wurtzite GaN with Li on 2.08% of the cation sites and Zr on 4.17% of the cation sites, stress-free, one quasi-random Ga45Zr2LiN48 cell, single domain by r2SCAN+rVV10 (remark: not checked against measurements) -> e33 0.96 C/m², e31 -0.46 C/m², e15 -0.31 C/m², e31,f -0.74 C/m²
baddeleyite (zirconium oxide), nearest-neighbor V<sub>O</sub>–Al<sub>Zr</sub> pair, charge -1, on the O site with 4 Zr at 2.15 to 2.27 Å by r2SCAN meta-GGA (remark: such values missed their lab check, which had only other elements) -> ΔE<sub>B</sub>(Zr 3d) relative to the perfect crystal (initial state, mean of 2 atoms 2.7 Å from the defect centre) -0.70 eV, Zr 3d binding energy shift relative to defect-free bulk in the initial-state approximation (single atom 3.0 Å from the defect centre) -0.56 eV, Zr 3d binding energy shift relative to defect-free bulk in the initial-state approximation (single atom 3.3 Å from the defect centre) -0.28 eV, Zr 3d binding energy shift relative to defect-free bulk in the initial-state approximation (single atom 3.5 Å from the defect centre) -0.20 eV
H<sub>3</sub>PO<sub>4</sub>-aided reaction of Si(NH<sub>2</sub>)<sub>2</sub>(OH)-NHSiH<sub>3</sub> (SiN cluster model) with liquid water to break the Si-N bond, 3 further explicit waters, etchant at 1 mol/L, associative path by B3LYP-D4/C-PCM (remark: this method missed its lab check; probably overstates the barrier, as another protonated group would leave first; ωB97M-V's Si-N barriers are far below those from measured etch rates) -> ΔG at 25 °C from the lower to the upper of the two points defining the ωB97M-V barrier 42.3 kJ mol⁻¹
bare TiN(100) slab, reaction Ru(EtCp)(dmpd) → Ru(dmpd)* + EtCp* (Ru(EtCp)(dmpd) = (2,4-dimethylpentadienyl)(ethylcyclopentadienyl)ruthenium) at a full inhibitor layer of pyridine (bound by pyridine → C5H4N* + ½ H2; 4.5 per nm²), less one molecule per cell,, 1.78 nm² cell, gas at 10 Pa by transition-state theory on optB88-vdW//r2SCAN+rVV10 (remark: not checked against measurements; from a constrained structure, not a true saddle; with estimated vibrations) -> lg of the reactive collision probability at the surface at 250 °C -57.0
SiO<sub>2</sub> on strain-free, (001)-oriented Si<sub>0.25</sub>Ge<sub>0.75</sub>, mean line of the regular O atoms inside the amorphous SiO2 in a stack by PBEsol on HSE06 geometries (remark: one small model of the interface; the alloy is an ordered stand-in) -> standard deviation of per-atom O 1s shifts in the initial-state approximation 0.12 eV
hexagonal Ru (ruthenium metal) [P6<sub>3</sub>/mmc], Ag solute atom at an Ru lattice site near the I1 SF on (0001) by RPBE on r2SCAN geometries (remark: not checked against measurements; the reference site may not be converged) -> ΔE<sub>seg</sub> (site adjacent to the fault plane, nearest position, negative = segregation favored) -0.434 eV
the gas-phase reaction Hf(CH3)2Cp2 → Hf(cyclo[CCHCHCHCH])(CH3)Cp + CH4 by ωB97M-V//PBE0-D3(BJ) (remark: not checked against measurements) -> molar enthalpy of reaction at 298 K 228.6 kJ mol⁻¹
non-crystalline InGaZnO<sub>4</sub> formed by cooling at 270 kelvin per picosecond, O atom (bonded to 1 Ga and 2 Zn; 2.60 Å from the defect) at interstitial H (charge -1; as H on metal; nearest metals Zn at 1.6 Å, In at 1.8 Å, Ga at 2.5 Å, Zn at 3.0 Å and In at 3.2 Å) by LAK on r2SCAN geometries (remark: such values missed their lab check; a learned potential made the glass; usually not the lowest form at this charge) -> ¹⁷O quadrupolar coupling constant C_Q 4.59 MHz
unpassivated clean GaAs(110) surface, reaction Te (adatom) + As (top layer) → Te (top layer) + As (adatom) (an adatom's exchange into the top layer), 1.35 nm² cell by r2SCAN+rVV10 -> zero-point vibrational contribution to the energy of reaction -0.01 eV
β-Si3N4(0001) with 6.0 Si-H and 6.0 NH per nm², reaction RuO4 → RuO4(H)* (in which the surface's Si-H bond parts, with what it took from the surface in brackets), 1.50 nm² cell by HSE06-D3(BJ)//r2SCAN+rVV10 (remark: r2SCAN+rVV10 missed its lab check on barriers; an electron probably moves on adsorption; the path was followed in a higher electronic state) -> E<sub>a</sub> from the adsorbed state 0.35 eV
C<sub>2</sub>H<sub>4</sub>(ads) on clean Ta(110), coverage 0.81 per nm², intact by r2SCAN+rVV10 (remark: this method missed its lab check; at best metastable, as a reacted form is lower in r2SCAN+rVV10) -> E<sub>ads</sub> (negative for stable adsorption) -2.50 eV
2×1-reconstructed Si(100) with both atoms of each dimer terminated by one H apiece, reaction Si-H* + PH3 → Si-PH2* + H2, 1.18 nm² cell by r2SCAN+rVV10 -> H-H separation at the saddle point (bond formed in the reaction) 1.28 Å, d<sub>TS</sub>(P–Si) of the bond formed in the reaction 2.34 Å, Si–H separation at the saddle point for the bond that breaks 1.80 Å, P–H separation at the saddle point for the bond that breaks 1.54 Å, lower bound on the magnitude of the imaginary vibrational frequency at the transition state 1369 cm⁻¹